Calculations on an m-ZrO$_2$ (001) slab in vacuum (P21/c, 6 cation layers) (2×1 cell, bare, doped with 1 Ge for Zr per 54 Å² cell, dopants in the outermost cation layer) with LDA on r2SCAN+rVV10 geometries (remark: not checked against measurements) yield a solution energy E$_{sol}$ of Ge from rutile-type GeO$_2$, with release of monoclinic ZrO$_2$ of -0.495 eV per Ge and an E$_{vac}$ offset change vs. undoped film (dopant-side face − far face) of -0.21 eV.
With LDA on r2SCAN+rVV10 geometries, we obtain for a vacuum-separated Hf$_{0.5}$Zr$_{0.5}$O$_2$ (010) slab containing 6 cation planes and constructed from the non-centrosymmetric orthorhombic structure (space group Pca2_1) (polar axis c, Hf and Zr in alternate planes, 2×1 cell, bare, doped with 1 Ge for Hf per 53 Å² cell, dopants in the middle layers) (remark: not checked against measurements) a solution energy E$_{sol}$ of Ge from rutile-type GeO$_2$, with release of monoclinic HfO$_2$ of 0.440 eV per Ge and a vacuum-level step change abs(ΔE$_{vac}$(doped) − ΔE$_{vac}$(undoped)) of 0.23 eV.